Computed values

DFT-HSE06 predicts that Cd on Ga's site next to F on N's site in wurtzite GaN (P63mc) (charge 0, spin 1/2, about C1 symmetry, nucleus: Ga with 4 N at 1.93 to 1.96 Å, 3.12 Å from the atom with the most spin) (remark: this charge is never the stable one; the isotropic part lacks core polarization) has an isotropic ⁶⁹Ga hyperfine coupling a of 80.7 MHz and an axial ⁶⁹Ga hyperfine coupling b (A∥ = a + 2b) of 3.51 MHz.